an O vacancy near the interface of amorphous Al2O3 on amorphous InGa3Zn2O8, 1.9 Å into the amorphous Al2O3 from interface 1, at a site bonded to 2 Al + 1 Ga | HISS (remark: one site in one model; one charge is only metastable; a nearby site is lower; a lower state of another sort isn't counted; a lower structure may be missing; the same calculation in HSE06 missed its lab check) | transition level above valence band of amorphous InGa3Zn2O8 (+2/+1) 4.08 eV | transition level above valence band of amorphous InGa3Zn2O8 (+2/0) 3.87 eV